DFT results

- H2O + Si(OH)3(OBF(OH)) → BF(OH)2 + Si(OH)4 (in water), undissociated molecules at 1 mol/L in pure water, no explicit solvent: LC-ωPBE-D3(BJ)/SMD//B3LYP-D4 (remark: checked against only a few measurements) G(products) − G(reactants) at 25 °C -11.0 kJ/mol
- aqueous reaction H13FSi9 (SMILES F[Si]12[SiH2][SiH]3[SiH2][SiH]([SiH2][SiH]1[SiH2]3)[SiH2]2) + H2O → H15FOSi9 (SMILES O[Si]1(F)[SiH2][SiH]2[SiH2][SiH2][SiH2][SiH]([SiH2]2)[SiH2]1), undissociated molecules at 1 mol/L in pure water, no explicit solvent: ωB97M-V/C-PCM//B3LYP-D4 (remark: checked against only a few measurements) G(products) − G(reactants) at 25 °C -79.5 kJ/mol